Within harmonic transition-state theory on rev-vdW-DF2, the reaction SiH3* → SiH2* + H* on Si-terminated ZrSi2(021) (axes c < a < b) (remark: this method missed its lab check on barriers) is found to have a log₁₀ of the forward rate constant k$_{f}$ (s⁻¹) at 200 °C of 8.3, a log₁₀ of the forward rate constant k$_{f}$ (s⁻¹) at 300 °C of 9.1, a log₁₀ of the forward rate constant k$_{f}$ (s⁻¹) at 400 °C of 9.6 and a base-10 logarithm of the per-site reverse rate constant in s⁻¹ at 300 °C and unit coverages of 6.8.
A Si atom (bonded to N and 3 C) of intact adsorbed SiMe3(NMe2) on hydroxylated monoclinic ZrO2(-111), with 4.5 bridging OH per nm² (coverage 0.75 per nm²) was studied in r²SCAN ΔSCF on r²SCAN+rVV10 geometries (remark: its lab check passed, but had no case like this; a bond of the surface opens), where its Si 2p3/2 core-level binding energy (CLBE, from the surface's pre-adsorption vacuum level, aligned to one measured peak) equals 105.62 eV.
CH$_{4}$* → CH$_{3}$* + H* on the Si-terminated CoSi$_{2}$(111) surface was studied in RPBE//rev-vdW-DF2 (remark: the barrier may be too low, as DFT didn't follow the whole path), where its E$_{TS}$ − E$_{IS}$, with the adsorbed reactant as initial state equals 1.57 eV and its TS energy vs. gas-phase reactant equals 1.62 eV.
Within r²SCAN, C on Al's site next to interstitial H in α-Al2O3 [R-3c] (charge +2) (remark: such values missed their lab check, which had only other elements) is found to have an initial-state chemical shift of the aluminum 2p binding energy for one atom 1.7 Å from the centre of the defect, referenced to the perfect lattice of 0.52 eV, an initial-state chemical shift of the aluminum 2p binding energy for one atom 3.6 Å from the centre of the defect, referenced to the perfect lattice of 1.02 eV and an initial-state chemical shift of the aluminum 2p binding energy for one atom 4.6 Å from the centre of the defect, referenced to the perfect lattice of 0.86 eV.
the reaction Ru(CH2CHCHCH2)(PhEt)(g) + 12 O2(g) → Ru(s) + 12 CO2(g) + 8 H2(g) (PhEt: ethylbenzene) was studied in r²SCAN+rVV10//rev-vdW-DF2 (remark: this method missed its lab check, putting depositions too far uphill), where its electronic energy of reaction equals -46.33 eV, its thermodynamic driving force as ΔG of reaction at 200 °C, each gas at 1 bar equals -51.16 eV, its thermodynamic driving force as ΔG of reaction at 300 °C, each gas at 1 bar equals -51.93 eV and its thermodynamic driving force as ΔG of reaction at 400 °C, each gas at 1 bar equals -52.74 eV.
wurtzite-type GaN doped with beryllium on 8.33% of the cation sites and oxygen on 8.33% of the anion sites (zero pressure, one Ga$_{44}$Be$_{4}$N$_{44}$O$_{4}$ SQS, single-domain state) was studied in r²SCAN+rVV10, where its clamped-ion piezoelectric constant e33 equals -0.83 C/m², its piezoelectric tensor component e33, internal-displacement contribution equals 1.78 C/m² and its clamped-ion elastic stiffness constant c33 equals 465 GPa.
H_O in a-InZnO (In:Zn = 5:1) (mean of 3 sites, each with 4 In nearest neighbours) was studied in HSE06 (remark: a learned potential made the glass; not checked against measurements; in r2SCAN it would probably ionise first at most sites), where its minimum one-step diffusion barrier for H hopping between metal neighbors in the +1 charge state equals 1.54 eV.
Within r²SCAN+rVV10//rev-vdW-DF2, N(CH$_{3}$)$_{2}$(ads) → CH$_{3}$NCH$_{2}$(ads) + H(ads) on Al-terminated θ-phase CuAl$_{2}$(001) (remark: not checked against measurements) is found to have an energy change of the surface reaction, each species adsorbed on its own of -0.14 eV.
Within r²SCAN, polar orthorhombic (Pca21) HfO$_{2}$ with Fe on 12.5% of the cation sites and compensating vacancies on 3.12% of the O sites (unstressed, one Hf$_{28}$Fe$_{4}$O$_{62}$ SQS, uniform polarization inversion, SA-type oxygen displacement across the cation planes, Pbcm structure on the path) (remark: not checked against measurements; includes an atom's hop to another site) is found to have a ferroelectric switching barrier of 152.2 meV per formula unit, an energy difference between the reversed and initial states at fixed dopant positions of 20.7 meV per formula unit and a spontaneous polarization P$_{s}$ (half the switched charge along c) of 74.0 μC cm⁻².
Ti interstitial within a freestanding 2H-MoS$_{2}$ monolayer was studied in rev-vdW-DF2, where its thermodynamically stable charge state with the Fermi level at mid-gap equals 0.00 e.
Within GGA-PBEsol, W on the C site ($\mathrm{W_{C}}$) in 3C-silicon carbide (q = +4, W displaced from the lattice site on relaxation, similar to a vacancy–interstitial complex) is found to have a d(W–C) for the 3 closest C neighboring W or its starting site of 2.06 Å, a W–C stretching force constant for the 3 nearest C atoms among the neighbors of W and of its initial site of 13.6 eV/Å², a d(W–Si) for the 3 closest Si neighboring W or its starting site of 2.33 Å, a W–Si stretching force constant for the 3 nearest Si atoms among the neighbors of W and of its initial site of 16.8 eV/Å², a tungsten–silicon separation for the 4th closest Si in the combined coordination environment of W and its unrelaxed site of 3.37 Å and a radial force constant for the 4th shortest W–Si contact (counting Si atoms neighbouring W or its unrelaxed site) of -1.8 eV/Å².
Within HSE06-D3(BJ)//r²SCAN+rVV10 with a CCSD(T) cluster correction, the etch step (*O)3SiBr + HCl(g) → (*O)3SiCl + HBr(g) (HCl replacing Br) on α-cristobalite SiO2(101) with 4.9 single silanols per nm² (1.63 nm² cell) (remark: not checked against measurements) is found to have an initial-state adsorption energy E$_{ad}$ (negative for binding) of -0.46 eV, an E(separated products) − E(separated reactants) of -0.03 eV, an E(adsorbed products) − E(separated reactants) of -0.34 eV and an energy required to desorb the volatile reaction product of 0.31 eV.
scission of chemisorbed CHOH into adsorbed COH and adsorbed H on CsCl-type RuSi(110) with Ru/Si termination was studied in optB88-vdW//rev-vdW-DF2 (remark: the same calculation in rev-vdW-DF2 missed its lab check), where its E$_{TS}$ − E$_{IS}$, with the adsorbed reactant as initial state equals 0.72 eV.
Within ωB97M-V//PBE0-D3(BJ), the gas-phase reaction [Zr(OH)4]2 → 2 Zr(OH)4 (remark: not checked against measurements) is found to have a dissociation enthalpy at 298 K of 136.7 kJ mol⁻¹, a ΔG$_{rxn}$ at 298 K and 1 bar of 65 kJ mol⁻¹, a ΔG$_{rxn}$ at 500 K and 1 bar of 16 kJ mol⁻¹ and a ΔG$_{rxn}$ at 700 K and 1 bar of -33 kJ mol⁻¹.
gaseous SnH2Ph⁻ (singlet, anion of: dihydrido(phenyl)tin) was studied in ωB97X-D3(BJ), where its q$_{Hirshfeld}$(Sn) equals -0.20 e, its Hirshfeld charge per terminal H on the central Sn atom equals -0.18 e and its Hirshfeld charge on the phenyl ligand equals -0.44 e.
F on the P site ($\mathrm{F_{P}}$) in zinc-blende indium(III) phosphide (neutral charge state, relaxed off-site F, interstitial-vacancy-like configuration) was studied in PBEsol (partly with r²SCAN force constants) + T-matrix (remark: not checked against measurements; rough, as an atom is too loosely held to be harmonic), where its frequency of resonant phonon scattering equals 2.8 THz.